Simulation summary

ωB97M-V//ωB97X-D3(BJ) predicts that the protonolysis reaction TaCl₅ + HN(CH₃)₂ → Ta(N(CH₃)₂)Cl₄ + HCl in the gas phase (remark: this method missed its lab check on transition metals' reaction enthalpies) has a ΔHr(T = 298 K) of 1.6 kJ mol⁻¹, a reaction Gibbs free energy (T = 100 °C, p = 1 bar) of 4.6 kJ mol⁻¹, a reaction Gibbs free energy (T = 200 °C, p = 1 bar) of 5.5 kJ mol⁻¹, a reaction Gibbs free energy (T = 300 °C, p = 1 bar) of 6.3 kJ mol⁻¹ and a reaction Gibbs free energy (T = 400 °C, p = 1 bar) of 7.0 kJ mol⁻¹.